We ran r²SCAN on HSE06 geometries on a Ge vacancy adjacent to an O vacancy in alpha-quartz GeO2 in P3121 (charge +1, spin 1/2, about C1 symmetry, nucleus: O with 1 O at 1.45 Å and 1 Ge at 1.81 Å, part of the defect, 2.82 Å from the atom with the most spin) and found that its ¹⁷O quadrupole coupling constant is -17.9 MHz and its atomic spin population (Voronoi partitioning) is 0.027 electrons.

When Ge on Zr's site next to a vacancy of O in monoclinic ZrO2 in P21/c (charge -1, spin 1/2, on the O site with 3 Zr at a mean 2.09 Å, about C1 symmetry, nucleus: O with 3 Zr at 2.06 to 2.16 Å, 2.76 Å from the atom with the most spin) is calculated with r²SCAN on HSE06 geometries, the ¹⁷O quadrupole coupling constant is -1.01 MHz and the atomic spin population (Voronoi partitioning) is 0.017 electrons.

When F on O's site next to interstitial H in HfSiO4 in I41/amd (charge -1, spin 1/2, about C1 symmetry, nucleus: O with 1 Si at 1.65 Å and 2 Hf at 2.16 to 2.22 Å, 4.43 Å from the atom with the most spin) is calculated with PBEsol on HSE06 geometries (remark: this charge is never the stable one; the sign means little, as η is near 1), the ¹⁷O quadrupole coupling constant is 3.03 MHz.

We ran r²SCAN on HSE06 geometries on interstitial Ir in sapphire (Al2O3) (charge 0, spin 1/2, about C1 symmetry, nucleus: O with 3 Al at 1.81 to 1.98 Å and 1 Ir at 2.05 Å, 2.05 Å from the atom with the most spin) (remark: this charge is never the stable one) and found that its ¹⁷O quadrupole coupling constant is 2.68 MHz and its atomic spin population (Voronoi partitioning) is 0.065 electrons.

When substitutional C on the O site adjacent to substitutional F on the O site in orthorhombic HfO2 in Pca21 (charge +2, spin 1/2, on the O site with 3 Hf at a mean 2.10 Å and the O site with 3 Hf at a mean 2.10 Å, about C1 symmetry, nucleus: O with 4 Hf at 2.12 to 2.23 Å, 4.61 Å from the atom with the most spin) is calculated with r²SCAN on HSE06 geometries (remark: the electron may be partly the host's own), the ¹⁷O quadrupole coupling constant is -1.58 MHz and the atomic spin population (Voronoi partitioning) is 0.010 electrons.

When substitutional Ti on the Mg site adjacent to a Mg vacancy in rock-salt MgO (charge -2, spin 1, about C2v symmetry, nucleus: O with 5 Mg at 2.07 to 2.13 Å and 1 Ti at 2.21 Å, 2.21 Å from the atom with the most spin, mean of 2 alike) is calculated with r²SCAN on HSE06 geometries, the ¹⁷O quadrupole coupling constant is -0.34 MHz and the atomic spin population (Voronoi partitioning) is 0.029 electrons.

We ran r²SCAN on HSE06 geometries on substitutional S on the O site adjacent to interstitial H in alpha-quartz SiO2 in P3221 (charge 0, spin 1/2, about C1 symmetry, nucleus: O with 2 Si at 1.61 Å, 2.57 Å from the atom with the most spin) (remark: this charge is never the stable one) and found that its ¹⁷O quadrupole coupling constant is -5.31 MHz and its atomic spin population (Voronoi partitioning) is 0.018 electrons.

When Tc on Sn's site in rutile SnO2 in P42/mnm (charge +2, spin 1/2, about D2h symmetry, nucleus: O with 1 Tc at 1.89 Å and 2 Sn at 2.21 Å, 1.89 Å from the atom with the most spin, mean of 2 alike) is calculated with r²SCAN on HSE06 geometries, the ¹⁷O quadrupole coupling constant is 2.65 MHz and the atomic spin population (Voronoi partitioning) is -0.022 electrons.

We ran r²SCAN on HSE06 geometries on substitutional Zn on the Y site in cubic Y2O3 in Ia-3 (charge +2, spin 3/2, on the Y site with 6 O at a mean 2.28 Å, about C3 symmetry, nucleus: O with 1 Zn at 1.94 Å and 3 Y at 2.30 to 2.36 Å, 2.91 Å from the atom with the most spin, mean of 3 alike) (remark: a lower, rearranged state exists; the ground state is unsure) and found that its ¹⁷O quadrupole coupling constant is -3.24 MHz and its atomic spin population (Voronoi partitioning) is 0.063 electrons.

When substitutional N on the O site adjacent to substitutional Ti on the Hf site in HfZrO4 in Pc (polar orthorhombic phase, Hf and Zr in alternate (001) planes, charge 0, spin 1/2, on the O site with 2 Hf and 1 Zr at a mean 2.11 Å, about C1 symmetry, nucleus: O with 1 Hf at 2.10 Å, 2 Zr at 2.10 to 2.23 Å and 1 Ti at 2.32 Å, 2.69 Å from the atom with the most spin) is calculated with r²SCAN on HSE06 geometries (remark: this charge is never the stable one), the ¹⁷O quadrupole coupling constant is -2.08 MHz and the atomic spin population (Voronoi partitioning) is 0.040 electrons.

We ran r²SCAN on HSE06 geometries on substitutional Fe on the Ga site adjacent to substitutional In on the Ga site in β-Ga2O3 (charge 0, spin 5/2, on the Ga site with 6 O at a mean 2.00 Å and the Ga site with 6 O at a mean 2.00 Å, about C1 symmetry, nucleus: O with 2 Ga at 1.84 Å and 1 Fe at 1.97 Å, 1.97 Å from the atom with the most spin) and found that its ¹⁷O quadrupole coupling constant is 5.75 MHz and its atomic spin population (Voronoi partitioning) is 0.120 electrons.